compound  method  B0 [GPa]
D022 Pd3Ta  PET-OMAD-S (machine-learned potential)  221